DFT results

According to rVV10, Se1 Sn1 Te1 (P-3m1, trigonal) (+3% biaxial strain in (0001), no Poisson relaxation) has an E_strain of 15.50 meV/atom and a mean in-plane stress σ∥ (positive = tensile) of 2.627 GPa.
According to PET-MAD-S 1.6 (machine-learned potential), K2 Li2 O4 Th1 (C2/m, monoclinic) ((001) plane strained biaxially by -0.75%) has an E_strain of 0.557 meV/atom and a mean in-plane stress σ∥ (positive = tensile) of -0.785 GPa.
At the r2SCAN level, elemental silicon (C2/m, monoclinic) ((001) plane strained biaxially by +3%) shows an E_strain of 19.39 meV/atom and a mean in-plane stress σ∥ (positive = tensile) of 4.791 GPa.
At the BLYP level, LiO (P42/mnm) (+0.8% uniaxial strain along [100]) shows an E_strain of 0.013 meV/atom and an axial stress under uniaxial loading (tensile positive) of 0.121 GPa.
According to PET-OMat-S (machine-learned potential), Ba2LaRuO6 (R-3) (+2% uniaxial strain along [11-20]) (remark: not the ground state) has an E_strain of 1.939 meV/atom and an axial stress under uniaxial loading (tensile positive) of 2.207 GPa.
According to r2SCAN, In2Ga2AsSb3 (Pmm2) (+2% biaxial strain in the (100) plane) has an E_strain of 7.935 meV/atom and a mean in-plane stress σ∥ (positive = tensile) of 2.052 GPa.
At the PET-OMat-S (machine-learned potential) level, Co1 Fe1 Si2 Sr1 (I-4m2, tetragonal) ((001) plane strained biaxially by +0.75%) shows an E_strain of 1.238 meV/atom and a mean in-plane stress σ∥ (positive = tensile) of 1.560 GPa.
According to LDA, Ca2 Cl5 Rb1 (Immm, orthorhombic) (applied [010]–[100] shear of +3.6%) has an E_strain of 0.944 meV/atom and a τ_shear of 0.337 GPa.
At the SevenNet-l3i5 (machine-learned potential) level, wurtz-stannite MgCu2SiS4 ((010) plane strained biaxially by -3.6%) shows an E_strain of 17.20 meV/atom and a mean in-plane stress σ∥ (positive = tensile) of -3.978 GPa.
At the PBEsol level, zinc metatitanate (Cmc2_1, orthorhombic) (-1.5% [010] uniaxial strain) shows an E_strain of 1.173 meV/atom and an axial stress under uniaxial loading (tensile positive) of -2.404 GPa.
According to PBEsol, half-Heusler TaRhSn ((001) plane strained biaxially by +1.5%) has an E_strain of 6.979 meV/atom and a mean in-plane stress σ∥ (positive = tensile) of 3.972 GPa.
According to SevenNet-0 (machine-learned potential), Al3 Co1 Cu1 Ni1 (P3m1, trigonal) ((11-20) plane strained biaxially by +0.8%) has an E_strain of 0.907 meV/atom and a mean in-plane stress σ∥ (positive = tensile) of 1.470 GPa.
According to optB88-vdW, 2H-WSe2 (P63/mmc) (+4.5% biaxial strain in the (0001) plane) has an E_strain of 53.11 meV/atom and a mean in-plane stress σ∥ (positive = tensile) of 8.234 GPa.
At the r2SCAN level, Ca4 F4 Se1 Te1 (Cmmm, orthorhombic) (+3% biaxial strain in (001), no Poisson relaxation) shows an E_strain of 13.72 meV/atom and a mean in-plane stress σ∥ (positive = tensile) of 3.682 GPa.
According to PET-OMAD-S (machine-learned potential), rhombohedral barium titanium oxide ((0001) plane strained biaxially by +1.6%) has an E_strain of 5.924 meV/atom and a mean in-plane stress σ∥ (positive = tensile) of 4.479 GPa.
According to PBEsol, Cu1 I2 Rb3 (Immm, orthorhombic) ((001) plane strained biaxially by +0.5%) has an E_strain of 0.099 meV/atom and a mean in-plane stress σ∥ (positive = tensile) of 0.085 GPa.
According to PBEsol, rock-salt cadmium(II) sulfide (Fm-3m, cubic) (+4.5% [001] uniaxial strain) has an E_strain of 11.71 meV/atom and an axial stress under uniaxial loading (tensile positive) of 3.956 GPa.
According to PBEsol, Mg1 Na2 Se4 Zr1 (P2/m, monoclinic) ((010) plane strained biaxially by +1%) has an E_strain of 1.221 meV/atom and a mean in-plane stress σ∥ (positive = tensile) of 0.849 GPa.
According to r2SCAN+D3(BJ), CdI2-type silicon(IV) sulfide (+1% [11-20] uniaxial strain, lateral dimensions fixed) has an E_strain of 1.189 meV/atom and an axial stress under uniaxial loading (tensile positive) of 2.076 GPa.
At the PBEsol+D3(BJ) level, Hg1 Li2 Se2 Si1 Te2 (Fmm2, orthorhombic) (applied [010]–[100] shear of +3.6%) shows an E_strain of 0.861 meV/atom and a τ_shear of 0.301 GPa.
At the rev-vdW-DF2 level, PtIr2Cu3 (P-6m2) (+2.25% biaxial strain in the (0001) plane) (remark: doubtful) shows an E_strain of 18.51 meV/atom.
At the Stillinger-Weber (force field) level, ordered Cd0.5Zn0.5Se (P-4m2, tetragonal) ((001) plane strained biaxially by +2%) shows an E_strain of 6.308 meV/atom and a mean in-plane stress σ∥ (positive = tensile) of 1.966 GPa.
At the r2SCAN level, ordered Sc0.5Ga0.5N (Cm, monoclinic) (+1% [010] uniaxial strain) shows an E_strain of 0.768 meV/atom and an axial stress under uniaxial loading (tensile positive) of 1.941 GPa.
At the PET-OMAD-S (machine-learned potential) level, Al1 Ba1 Mg1 (I4/mmm, tetragonal) (+1% [110] uniaxial strain) shows an E_strain of 0.372 meV/atom and an axial stress under uniaxial loading (tensile positive) of 0.387 GPa.
At the PBEsol level, zinc-blende indium mononitride (+2% [110] uniaxial strain, lateral dimensions fixed) shows an E_strain of 3.828 meV/atom and an axial stress under uniaxial loading (tensile positive) of 4.358 GPa.
At the SevenNet-0 (machine-learned potential) level, YbNi4Cd (F-43m) (-2% biaxial strain in the (111) plane) shows an E_strain of 7.903 meV/atom and a mean in-plane stress σ∥ (positive = tensile) of -4.761 GPa.
At the BEEF-vdW level, InAlCl6 (C2) (+0.5% biaxial strain in the (001) plane) shows an E_strain of 0.141 meV/atom and a mean in-plane stress σ∥ (positive = tensile) of 0.351 GPa.
According to PET-OMat-S (machine-learned potential), Cu2ZnCdV2O8 (C2/m) (+4.5% biaxial strain in the (001) plane, other dimensions held) has an E_strain of 27.95 meV/atom and a mean in-plane stress σ∥ (positive = tensile) of 6.912 GPa.
At the r2SCAN+D3(BJ) level, ordered FrBa0.5Sr0.5F3 (Fm-3m, cubic) ((111) plane strained biaxially by +1%) shows an E_strain of 0.683 meV/atom and a mean in-plane stress σ∥ (positive = tensile) of 0.472 GPa.
According to PBEsol, dilithium oxide (Pnma, orthorhombic) (-0.8% [100] uniaxial strain) has an E_strain of 0.375 meV/atom and an axial stress under uniaxial loading (tensile positive) of -1.439 GPa.
According to PBEsol, beryllium telluride (F-43m, cubic) (-2.25% [110] uniaxial strain, lateral dimensions fixed) has an E_strain of 4.777 meV/atom and an axial stress under uniaxial loading (tensile positive) of -2.902 GPa.
At the r2SCAN+SOC level, Al1 La1 Te2 (Pm, monoclinic) (-2.4% [001] uniaxial strain) shows an E_strain of 5.226 meV/atom and an axial stress under uniaxial loading (tensile positive) of -2.376 GPa.